Simulation summary

MACE-MPA-0 (machine-learned potential) predicts that orthorhombic cadmium cobalt mercury telluride (Cd₂CoHgTe₄) [Pmm2, no. 25] has a V/N of 33.6 Å^3/atom. DFT (LDA) predicts that monoclinic Si₂H₂Cl₄ [P2₁/c, no. 14] has a V/N of 20.4 Å^3/atom. DFT (r2SCAN) predicts that BAl4P4As [R3m] has a V/N of 19.2 Å^3/atom. DFT (r2SCAN) predicts that monoclinic CsHTe [P2₁/m, no. 11] (at 1 GPa) has a V/N of 33.0 Å^3/atom.